First-principles data

With r²SCAN, we obtain for orthorhombic CsPbBr3 (space group Pnma) (+0.8% uniaxial strain along [010]) a theoretical band gap of 3.24 eV.
Calculations on scheelite strontium tungstate (space group I41/a) (uniaxial strain ∥ [110]: -1.5%) with HISS yield a theoretical band gap of 6.84 eV.
Calculations on V2MoO8 (space group Cmm2) (-1% uniaxial strain along [001]) with HSE (remark: doubtful: it relaxed to a cell whose proportions differ from the given one's by over 8%) yield a theoretical band gap of 2.66 eV.
Calculations on Be2Cd2ZnTe5 (space group R3m) with HISS+SOC yield a theoretical band gap of 2.15 eV.